r²SCAN run on orthorhombic KSiAsTe (Pca2₁) finished: hydrostatic charge constant (dh) = 1.7 pC/N, lowest eigenvalue of the piezoelectric strain tensor d_3jk (field along polar axis 3) = -0.3 pC/N, maximum shear piezoelectric coefficient = 2.7 pC/N, max. thickness-shear k² = 0.2 %
HSE run on monoclinic Ba₂CdAs₂ (Pm) finished: calculated smallest valence-to-conduction band separation at the same k-point = 0.71 eV
r²SCAN run on (1 1 2)-oriented tetragonal Mn₃Cu₂As₃ surface (I4/mmm) finished: surface energy per unit area = 0.74 J m⁻²
r2SCAN+rVV10 run on (1 0 1)-oriented tetragonal MgAl₂Te₄ surface (I4̄2m) finished: surface energy per unit area = 0.51 J m⁻²
r²SCAN run on tetragonal LiAg₄ (I4/mmm) finished: density ρ = 8.70 g/cm3, ΔE vs. competing phases = 35 meV/atom, cohesive energy = 2.67 eV/atom, total density of states (TDOS) at EF = 0.28 per eV per atom
Boltzmann equation in r2SCAN run on triclinic Cu₂GeO₃ (P1̄), temperature: 300 finished: Tr(κL)/3 at 300 K from DFT (r2SCAN) and the Boltzmann transport equation = 11.25 W/(m·K), lattice thermal conductivity along the least conductive direction at 300 K (BTE, r2SCAN) = 5.41 W/(m·K), ratio of maximum to minimum directional lattice thermal conductivity at 300 K from the Boltzmann transport equation with the r2SCAN functional = 3.03, average phonon linewidth-to-frequency ratio at 300 K from the Boltzmann transport equation with r2SCAN = 1.74 %, proportion of κL due to wave-like phonon tunnelling at 300 K (Boltzmann equation, r2SCAN) = 2.22 %
r²SCAN run on (112̄1)-oriented hexagonal ScGaS₃ surface (P6₁) finished: surface energy per unit area = 0.57 J m⁻²
r²SCAN run on rhombohedral Ba₂Sr₂NiCrOs₂O₁₂ (R3̄m) finished: density ρ = 7.59 g/cm3, ΔE vs. competing phases = 5 meV/atom, cohesive energy = 5.55 eV/atom, total density of states (TDOS) at EF = 0.29 per eV per atom
AMSET without the carriers' screening of phonons (r2SCAN's bands fitted to HSE06's, with spin-orbit coupling) run on monoclinic lead orthoarsenate (Pb₃(AsO₄)₂) (P2₁/c), temperature: 900, bands: hse06, carriers: electrons, doping: 19 finished: AMSET electron drift mobility at T = 900 K = 0.0 cm² V⁻¹ s⁻¹, AMSET electron mobility along the second-best axis at 900 K = 0.0 cm² V⁻¹ s⁻¹, relative contribution of polar optical phonons to electron scattering in the pure crystal at 900 K = 96 %, polar optical phonon scattering rate of electrons in the pure crystal at 900 K = 1568.6 per ps, electron drift mobility μ computed using AMSET at a carrier density of 10¹⁹ cm⁻³ and 900 K = 0.0 cm² V⁻¹ s⁻¹, σ (AMSET, ne = 10¹⁹ cm⁻³, T = 900 K) = 1 S/cm
r2SCAN+rVV10 run on KBOF3 (P-1) finished: E_f = -2.79 eV/atom
r2SCAN+rVV10 run on monoclinic Cs₂Sn₂Te₅ (C2/c) finished: density ρ = 4.70 g/cm3, ΔE vs. competing phases = 37 meV/atom, cohesive energy = 2.97 eV/atom
r2SCAN+rVV10 run on orthorhombic LiRaN (Pnma) finished: density ρ = 6.99 g/cm3, ΔE vs. competing phases = 45 meV/atom, cohesive energy = 3.12 eV/atom
r²SCAN run on rhombohedral Li₉Al₁₀O₁₉ (R3) finished: net magnetic moment μ = 0.00 Bohr magnetons per atom
r²SCAN run on (112̄6)-oriented rhombohedral HfGeBr₆ surface (R3) finished: surface energy per unit area = 0.09 J m⁻²
r²SCAN run on cubic Mo₃FeNi₂C (Fd3̄m) finished: largest atomic magnetic moment = 2.95 μB, μ0M = 0.49 T, unsigned degree of spin polarisation at EF = 22 %, energy gain of the FM state over the most stable alternative spin configuration = 30 meV per magnetic atom
r2SCAN, of the electrons alone, at long wavelengths run on Na2CN2 (C2/m) finished: refractive index anisotropy (Δn) = 0.317, n = 1.626